r2SCAN + SOC predicts that protonated trititanate (C2/m) has an energy separation of the spin-split valence bands of 0.00 meV, a VB spin-splitting coefficient α of 0.00 eV Å, a spin splitting of the conduction band of 0.00 meV and a conduction-band spin-splitting constant α of 0.00 eV Å.
r2SCAN + SOC gives cesium rubidium potassium fluoride (Cs2Rb3KF6) (C2/m) an energy separation of the spin-split valence bands of 0.00 meV, a VB spin-splitting coefficient α of 0.00 eV Å, a spin splitting of the conduction band of 0.00 meV and a conduction-band spin-splitting constant α of 0.00 eV Å.
r2SCAN + SOC gives C7H6N4S3 (P21) an energy separation of the spin-split valence bands of 1 meV and a spin splitting of the conduction band of 1 meV.
r2SCAN + SOC predicts that Ac4N2Te2S (C2/m) has an energy separation of the spin-split valence bands of 0.00 meV, a VB spin-splitting coefficient α of 0.00 eV Å, a spin splitting of the conduction band of 0.00 meV and a conduction-band spin-splitting constant α of 0.00 eV Å.